We ran a mean-field microkinetic model on r²SCAN+rVV10//rev-vdW-DF2 (worse than guessing on published processes) on thermal ALD of MoSi2 on Si-terminated tetragonal MoSi2(112) from MoH2Cp2, then Si2Cl6, then H2 (doses: 10 Pa for 2 s then 100 Pa for 10 s then 100 Pa for 10 s, with 5 s purges) (remark: this model missed its lab check; growth from the precursor alone may be false; the model has no sink for the precursor's carbon, so any that stays limits growth; some by-products' volatility is assumed; no growth of MoSi2, with solid SiC favoured; that may be false, as this functional puts deposition too far uphill) and found that its net growth per cycle (GPC) of Mo at 300 °C is 0.00 atoms/nm², its net growth per cycle (GPC) of Si at 300 °C is 0.00 atoms/nm², its net growth per cycle (GPC) of Mo at 400 °C is 0.00 atoms/nm² and its net growth per cycle (GPC) of Si at 400 °C is 0.00 atoms/nm².
When thermal ALD Mo on Mo(111), pulse sequence MoCl4 → O2 → H2 (doses: 10 Pa for 2 s then 100 Pa for 10 s then 100 Pa for 10 s, with 5 s purges) is calculated with a mean-field microkinetic model on rev-vdW-DF2 (worse than guessing on published processes) (remark: this model missed its lab check; saturation is unsure, as dense layers rebuild the surface; etching; that may be false, as this functional puts deposition too far uphill), the net growth per cycle (GPC) of Mo at 300 °C is -1.9 atoms/nm².
We ran a mean-field microkinetic model on r²SCAN+rVV10//rev-vdW-DF2 (worse than guessing on published processes) on thermal ALD of Mo5Si3 on Si-terminated Mo5Si3(110) from Mo((CH3)3CN)2(N(CH3)2)2, then SiH3N(CH3)2 (doses: 10 Pa for 2 s then 100 Pa for 10 s, with 5 s purges) (remark: this model missed its lab check; growth from the precursor alone may be false; the model has no sink for the precursor's carbon, so any that stays limits growth; no growth of Mo5Si3, with solid C favoured; that may be false, as this functional puts deposition too far uphill) and found that its net growth per cycle (GPC) of Mo at 100 °C is 0.00 atoms/nm² and its net growth per cycle (GPC) of Si at 100 °C is 0.027 atoms/nm².